Simulation summary

[r2SCAN+rVV10] amorphous InGaZnO4 surface at a coverage of 6.9 OH per nm², F atom (bonded to Mo, and to In of the surface; one of 2 alike) of intact adsorbed MoF6, coverage 0.86 per nm² (remark: one small patch, and a learned potential made the glass; the surface is metastable, as it has a lower form; at best metastable, as a reacted form is lower; a bond of the surface opens): bond length F-Mo = 2.09 Å, bond length F-In (to the surface) = 2.18 Å, height above the adsorbate-free surface's top heavy atom = 0.1 Å
[r2SCAN+rVV10] (0001)-oriented β-Si3N4 with surface concentrations of 6.0 × 10¹⁴ NH2/cm² and 6.0 × 10¹⁴ NH/cm², F atom (in F4H3MoN2; bonded to Mo; accepting 2 H bonds from N; one of 3 alike) of the adsorbed product of the step N-MoF5* + N2H4 → N-MoF4(NHNH2)* + HF (earlier: MoF6 binds at N-H and loses F as HF), coverage 0.67 per nm² (remark: the product may have lower forms): bond length F-Mo = 1.97 Å, shortest hydrogen-bond length from H to its acceptor (accepted from N) = 2.09 Å, height above the adsorbate-free surface's top heavy atom = 0.6 Å
[r2SCAN+rVV10] adsorbate-free W(110), F atom (bonded to Mo, and to 2 W of the surface) of intact adsorbed MoF6, coverage 0.88 per nm² (remark: partly dissociated, with a bond stretched by over 18%; at best metastable, as a reacted form is lower): bond length F-Mo = 2.28 Å, shortest bond length F-W (to the surface) = 2.14 Å, longest bond length F-W (to the surface) = 2.24 Å, height above the adsorbate-free surface's top heavy atom = 1.7 Å
[r2SCAN+rVV10] bare RuAl (110) substrate, F atom (in F5Mo; bonded to Mo) of reacted MoF6 (split into F5Mo (on Al and Ru) and F (on Al and Ru)), coverage 1.00 per nm² (remark: other products may be lower): bond length F-Mo = 1.84 Å, height above the adsorbate-free surface's top heavy atom = 3.0 Å
[r2SCAN+rVV10] bare TiN (100) substrate, F atom (in F5Mo; bonded to Mo, and to Ti of the surface; one of 4 alike) of the adsorbed product of the step MoF6 → MoF5* + F*, coverage 0.86 per nm² (remark: the program warned about the relaxation's electronic state; may be in another magnetic state; the product may have lower forms): bond length F-Mo = 2.06 Å, bond length F-Ti (to the surface) = 2.02 Å, height above the adsorbate-free surface's top heavy atom = 2.0 Å
[r2SCAN+rVV10] adsorbate-free Rh(111), F atom (in F5Mo; bonded to Mo) of the adsorbed product of the step MoF6 → MoF5* + F*, coverage 1.01 per nm² (remark: the product may have lower forms): bond length F-Mo = 1.84 Å, height above the adsorbate-free surface's top heavy atom = 3.6 Å
[r2SCAN+rVV10] adsorbate-free Ru(0001), F atom (bonded to Mo) of intact adsorbed MoF6, coverage 0.99 per nm² (remark: at best metastable, as a reacted form is lower): bond length F-Mo = 1.88 Å, height above the adsorbate-free surface's top heavy atom = 3.9 Å
[r2SCAN+rVV10] distorted form of the adsorbate-free c-TaN(100) surface, F atom (in F6Mo; bonded to Mo, and to Ta of the surface; one of 4 alike) of reacted MoF6 (split into F5Mo (on N and Ta) and F (on Ta)), coverage 0.65 per nm² (remark: the thin slab distorts; the surface is metastable, as it has a lower form; other products may be lower): bond length F-Mo = 2.24 Å, bond length F-Ta (to the surface) = 1.97 Å, height above the adsorbate-free surface's top heavy atom = 1.3 Å